DFT results

## rhombohedral WBe2CuN3 [R3m, No. 160]
r2SCAN results
E_form: -0.71 eV per atom

## AgBiTeSe [R3m]
r²SCAN+rVV10 results
E_form: -0.25 eV per atom

## cubic Os8Hf5Ho3 [Pm-3m, No. 221]
r2SCAN results
E_form: -0.53 eV per atom

## orthorhombic Y5B2 [Cmmm, No. 65]
r2SCAN results
E_form: -0.24 eV per atom

## SrTi2H6 [P-1]
r²SCAN+rVV10 results
E_form: -0.55 eV per atom

## orthorhombic VTi3Ca3SrN8 [Pmm2, No. 25]
r2SCAN results
E_form: -1.54 eV per atom

## orthorhombic InCoCuO4 [Imma, No. 74]
r²SCAN+U results
E_form: -1.26 eV per atom

## orthorhombic CuNi4Co [Pmmm, No. 47]
r2SCAN results
E_form: 0.04 eV per atom

## Fe2SeS2 [Cc]
r²SCAN+rVV10 results
E_form: -0.40 eV per atom

## monoclinic ZrBa3O5 [C2/m, No. 12]
r2SCAN results
E_form: -3.23 eV per atom

## orthorhombic Fe6CoNi16Si7O40 [Imm2, No. 44]
r2SCAN results
E_form: -1.82 eV per atom

## tetragonal SnAlO2 [I4/mmm, No. 139]
r²SCAN+rVV10 results
E_form: -2.12 eV per atom

## tetragonal GaInNiO4 [P4122, No. 91]
r²SCAN+U results
E_form: -1.81 eV per atom

## orthorhombic NiW2C2 [Fmm2, No. 42]
r2SCAN results
E_form: -0.06 eV per atom

## rhombohedral Cd9Br16 [R-3, No. 148]
r²SCAN+rVV10 results
E_form: -0.87 eV per atom

## orthorhombic GaAgAu2 [Pmc21, No. 26]
r2SCAN results
E_form: -0.13 eV per atom

## monoclinic NbAuSbTe4 [P21/c, No. 14]
r²SCAN+rVV10 results
E_form: -0.26 eV per atom

## Ca4MgO5 [R-3m], no spin
r²SCAN+U results
E_form: -3.19 eV per atom

## tetragonal Al2RhFe [P4/nmm, No. 129]
r2SCAN results
E_form: -0.66 eV per atom

## cubic ReTeS [F-43m, No. 216]
r²SCAN+rVV10 results
E_form: -0.45 eV per atom

## triclinic Sn2AuSiAs3 [P1, No. 1]
r²SCAN+rVV10 results
E_form: -0.07 eV per atom

## orthorhombic Ga3Mn4Mo2C3 [Cmcm, No. 63], non-spin-polarized
r2SCAN results
E_form: 0.04 eV per atom

## tetragonal ReLa2O5 [I4/m, No. 87], non-spin-polarized
r2SCAN results
E_form: -3.07 eV per atom

## trigonal TaHf2C [P-3m1, No. 164]
r2SCAN results
E_form: -0.53 eV per atom

## monoclinic MoAl2O6 [P21/c, No. 14]
r2SCAN results
E_form: -2.74 eV per atom

## ilmenite BiNaO3
r2SCAN results
E_form: -1.28 eV per atom

## Ag5BiSeS3 [P21]
r²SCAN+rVV10 results
E_form: -0.18 eV per atom

## monoclinic WVSiO5 [C2/c, No. 15]
HSE06 results
E_form: -2.35 eV per atom

## orthorhombic Mo4C [Pmn21, No. 31]
r2SCAN results
E_form: 0.00 eV per atom

## cubic Cu2Mg [Fd-3m, No. 227]
r2SCAN results
E_form: -0.13 eV per atom
expt.: formation enthalpy = -35.1 kJ/mol (cubic, 298 K)

## rhombohedral OsTi4La5O18 [R3, No. 146]
r²SCAN+U results
E_form: -3.34 eV per atom

## tetragonal AlMn [I41/amd, No. 141]
r2SCAN results
E_form: -0.29 eV per atom
expt.: AlMn (phase not stated): formation enthalpy = -0.225 eV/atom